DFT results

We ran RPBE on CoAl (Pm-3m) (in shear on (123) along [11-1], other stresses relaxed) (remark: not checked against measurements) and found that its engineering shear strain at the peak stress is 24.5 %. When a C atom (bonded to 3 C and Ru) of intact adsorbed Ru(EtCp)2 on bare, distorted (100) surface of cubic TaN (at a coverage of 0.65/nm²) is calculated with r2SCAN ΔSCF on r2SCAN+rVV10 geometries (remark: its lab check passed, but had no case like this; the thin slab distorts; the surface is metastable, as it has a lower form; a lower magnetic state wasn't used; partly dissociated, with a bond stretched by over 18%; the slab is probably too thin, so it may be 0.4 eV off; a bond of the surface opens), the core-level C 1s binding energy (from the Fermi level, calibrated to one measured line) is 284.86 eV. We ran RPBE//rev-vdW-DF2 on the reaction Ni(Me-amd)2* → Ni(Me-amd)* + Me-amd* on Ni(111) (Me-amd: N,N'-dimethylacetamidinate) (remark: the barrier may be too low, as DFT didn't follow the whole path) and found that its energy of the transition state relative to the gas-phase reactant is 0.61 eV. We ran harmonic transition-state theory on RPBE//rev-vdW-DF2 on the reaction SiH3Cl* → SiH2Cl* + H* on Si-terminated PtSi(011) (axes b < a < c) precovered with 15.8 Si per nm² (1.58 nm² cell) (remark: the search may have missed a lower arrangement of the layer) and found that its log10 of the reaction probability per collision from the gas (300 °C) is -10.0. When nickel at the aluminum position in rhombohedral perovskite lanthanum aluminum oxide (spin state with total moment 0 μB for defect charge +1 and 1 μB for defect charge 0) is calculated with HSE06 (remark: such values missed their lab check), the emission width at 0 K (electron capture at charge +1) is 0.58 eV. When manganese at the aluminum position in w-aluminium nitride (spin state with total moment 2 μB for defect charge +2 and 3 μB for defect charge +1) is calculated with r2SCAN + one-dimensional multiphonon theory with HSE06 coupling (remark: the carrier changes its orbital on the way; other routes probably dominate; such values missed their lab check badly, and real capture can be far faster), the direct multiphonon capture cross-section at 300 K (hole capture at charge +1) is 8.3e-22 cm². When the recoil ejection of H2O from the surface of low-cristobalite SiO2(101) with 4.9 single silanol groups per nm², then 1.2 HF per nm² added (one trajectory at 0 K in a 1.63 nm² cell, H2O (no covalent bonds to the surface, H 0.12 Å under the highest atom) recoiling as a whole along the outward normal with 0.8522 eV) is calculated with r2SCAN molecular dynamics (remark: may be off, as the trajectory didn't conserve energy well), the gain in potential energy (at 17.8 fs) is 0.13 eV, the gain in potential energy (at 37.3 fs) is 0.34 eV, the gain in potential energy (at 59.8 fs) is 0.51 eV and the gain in potential energy (at 88.3 fs) is 0.63 eV. We ran harmonic transition-state theory on rev-vdW-DF2 on the dissociation of adsorbed CH3C(CH3)NCH into adsorbed CH3C(CH3)N and CH on the Al-terminated NiAl(100) surface (remark: this method missed its lab check on barriers; a structure isn't fully relaxed) and found that its log10 of the forward rate constant in s⁻¹ (200 °C) is 5.1, its log10 of the forward rate constant in s⁻¹ (300 °C) is 6.6, its log10 of the forward rate constant in s⁻¹ (400 °C) is 7.7 and its log10 of the backward rate constant in s⁻¹ (300 °C, per site at unit coverages) is -3.8. We ran r2SCAN-D4//ωB97X-D3(BJ) on the gas-phase ligand-exchange reaction WBr5 + TiCl4 → WBr4Cl + TiBrCl3 (remark: not checked against measurements; strong spin-orbit coupling is left out) and found that its transition-state enthalpy at 298 K (relative to the separated reactants, doublet path, step 2 of 2) is -8.7 kJ/mol. We ran HISS + transition-state theory with r2SCAN prefactors on hydrogen interstitial defect in amorphous In-W-Zn oxide of metal composition In:W:Zn = 3:1:2 (realization no. 3 of the 155-atom cell) (remark: a learned potential made the glass; the activation energy is too high, to judge by measurements on In-Ga-Zn oxides) and found that its log10 of the defect's diffusivity in cm²/s (charge +1, at 100 °C) is -18.9, its log10 of the defect's diffusivity in cm²/s (charge +1, at 200 °C) is -15.1, its log10 of the defect's diffusivity in cm²/s (charge +1, at 300 °C) is -12.7 and its log10 of the defect's diffusivity in cm²/s (charge +1, at 400 °C) is -11.0. We ran rev-vdW-DF2 on an ordered monolayer of the carboxylic acid C7H5F9O2 (R-COOH → RCOO* + H*, R = 1H,1H,2H,2H-perfluorohexyl, H* on a surface anion) on TiO2 (anatase, (101) surface, no adsorbates) (surface density 3.45 molecules per nm², 2 in each cell) (remark: not checked against measurements) and found that its reaction energy per molecule (from the uncoated surface and the gas, negative if favourable) is -1.64 eV and its reaction energy per area (from the uncoated surface and the gas, negative if favourable) is -5.7 eV/nm². When N2H4* + F* → NH2NH* + HF* on Rh(111) predosed to 9.9 F per nm² (slab cell with a surface area of 1.01 nm²) is calculated with harmonic transition-state theory on rev-vdW-DF2 (remark: this method missed its lab check on clean surfaces' barriers; an adsorbed state may be short-lived), the log10 of the backward rate constant in s⁻¹ (300 °C, per site at unit coverages) is 6.5. We ran RPBE//rev-vdW-DF2 on the surface step Si3H8* → SiH3SiH2* + SiH3* on Si-terminated C54-TiSi2(111) with a preadsorbed C6H6 coverage of 1.7 nm⁻² (slab cell with a surface area of 1.82 nm²) and found that its reverse activation barrier from the separately adsorbed products is 1.20 eV and its energy of the transition state relative to the gas-phase reactant is 1.35 eV. We ran rev-vdW-DF2 on the reaction CH3OH* → CH2OH* + H* on Ru(10-15) precovered with 1.2 chd per nm² (1.69 nm² cell, chd: 1,3-cyclohexadiene) (remark: this method missed its lab check on clean surfaces' barriers; any barrier to entering the layer is left out) and found that its energy of the transition state relative to the gas-phase reactant is -0.32 eV. We ran r2SCAN on a freestanding 3.1 nm thick membrane with (110) surface orientation, made of cubic PtAl (No. 198) (N = 54 atomic layers, both surfaces ending in Al, truncated 0.65 Å above the next Al/Pt plane, T = 300 K, J ∥ [001], atomic-sphere-projected weights) and found that its share of the ballistic conductance (layer 37 from the top, Al) is 0.2 %, its share of the ballistic conductance (layer 38 from the top, Al/Pt) is 2.0 %, its share of the ballistic conductance (layer 39 from the top, Pt) is 1.8 %, its share of the ballistic conductance (layer 40 from the top, Pt) is 1.9 %, its share of the ballistic conductance (layer 41 from the top, Al/Pt) is 2.3 % and its share of the ballistic conductance (layer 42 from the top, Al) is 0.3 %. We ran HSE06 on N on O's site next to Y on Hf's site in HfSiO4 (I41/amd) (charge 0, spin 1, about Cs symmetry, nucleus: N with 1 Si at 1.77 Å, 1 Hf at 2.23 Å and 1 Y at 2.68 Å, part of the defect and with the most spin) and found that its net p spin on the atom (in its PAW sphere) is 1.106 electrons. When the aqueous cleavage of the Si-N bond of SiF3-NHSiH3 (a cluster model of silicon nitride) by acid hydrolysis with H3O⁺ (3 further explicit waters, etchant at 1 mol/L, associative path) is calculated with ωB97M-V/SMD//B3LYP-D4 (remark: this method missed its lab check), the Gibbs energy of the product complex relative to the separated reactants (25 °C) is -24.8 kJ/mol. We ran ωB97M-V//r2SCAN+rVV10 on the etch step *Hf + *OH + HF(g) + HF(g) → *Hf-F + HF(g) + H2O(g) (HF turning OH into H2O, with a second HF as the proton's relay) on amorphous HfO2 surface with 6.7 OH nm⁻² (1.19 nm² slab cell) (remark: not checked against measurements; a better way to the gas may need less; no saddle was found; one patch of a glass that a learned potential made; the barrier from the intact adsorbed state is unknown) and found that its overall barrier (largest rise from any state to a later one, desorption included) is 1.96 eV. We ran HSE06-D3(BJ)//r2SCAN+rVV10 on the reaction Si-H* + Zr(NMe2)4 → Si-NMe2* + ZrH(NMe2)3 (ligand's swap with surface hydrogen) on 2×1-reconstructed Si(100) surface with each dimer atom capped by a single hydrogen atom (A_cell = 1.18 nm²) (remark: its k-points omit Γ, so the gap may be too wide) and found that its theoretical gap of the thin slab with its surface states (before the step) is 2.12 eV, its highest occupied level of the slab (before the step, relative to vacuum) is -5.50 eV, its lowest unoccupied level of the slab (before the step, relative to vacuum) is -3.38 eV, its theoretical gap of the thin slab with its surface states (after the step, with any gaseous product gone) is 2.05 eV, its highest occupied level of the slab (after the step, with any gaseous product gone, relative to vacuum) is -5.17 eV and its lowest unoccupied level of the slab (after the step, with any gaseous product gone, relative to vacuum) is -3.12 eV. We ran B2GP-PLYP-D3(BJ)//ωB97X-D3(BJ) on gaseous WCp (name: (cyclopentadienyl)tungsten) (remark: not checked against measurements; a ground state's spin is unsure; a structure keeps a stray imaginary mode; this method's vertical and adiabatic electronic energies are in an impossible order, so at least one is poor) and found that its vertical electron affinity is 0.79 eV. We ran harmonic transition-state theory on optB88-vdW//rev-vdW-DF2 on dissociation of adsorbed WO2Cl2 into WO2Cl* and Cl* on Si-terminated WSi2(112) (tetragonal phase) bearing 4.0 N(CH3)2 per nm² (slab cell with a surface area of 1.24 nm²) (remark: the same calculation in rev-vdW-DF2 missed its lab check on clean surfaces' barriers; the surface itself rearranges; the layer rearranges into a higher form than its reference, and a lower one may exist; the saddle has no imaginary mode on a rigid slab; may be too fast, as any rise to the separated fragments isn't counted) and found that its log10 of the forward rate constant in s⁻¹ (200 °C) is 4.1, its log10 of the forward rate constant in s⁻¹ (300 °C) is 5.6 and its log10 of the forward rate constant in s⁻¹ (400 °C) is 6.6. We ran PBEsol on HSE06 geometries on Rh on Sn's site in rutile SnO2 (P42/mnm) (charge 0, spin 1/2, about D2h symmetry, nucleus: Sn with 6 O at 2.06 to 2.07 Å, 3.7 Å from the atom with the most spin, mean of 4 alike) (remark: the isotropic part lacks core polarization) and found that its isotropic ¹¹⁹Sn hyperfine coupling a is 15.9 MHz and its axial ¹¹⁹Sn hyperfine coupling b (A∥ = a + 2b) is 0.47 MHz. When a single S adatom on bare GaN(10-10) is calculated with transition-state theory on rev-vdW-DF2 with r2SCAN+rVV10's prefactor (remark: the same calculation in r2SCAN+rVV10 missed its lab check on barriers; assumes that the spin changes freely along the path), the rate per path of hopping in the easiest direction (25 °C) is 4.8e-14 s⁻¹, the rate per path of hopping in the easiest direction (100 °C) is 1e-08 s⁻¹, the rate per path of hopping in the easiest direction (250 °C) is 0.013 s⁻¹ and the rate per path of hopping in the easiest direction (400 °C) is 30 s⁻¹. When a single Rh-for-Si substitution in the terminating Co/Si plane of CoSi(100) is calculated with rev-vdW-DF2 (remark: this method missed its lab check on pure metals), the segregation energy (from the like site 4.4 Å deep, negative if this site is favored) is -0.43 eV.